formula & symmetry & system & theory & remark & lattice thermal conductivity at 300 K (with only the defect's mass change) [W/(m K)] \\
\hline
3C-carborundum & F-43m & Na(C), defect charge +2, spin moment 1 μB, off-site Na configuration, n_def = 1×10²⁰ cm⁻³, scattering by free carriers excluded & r2SCAN + T-matrix and Boltzmann transport & this method missed its lab check on dopants that give free carriers; leaves out scattering by the defect's spin or reorientation; rough, as an atom is too loosely held to be harmonic & 462 \\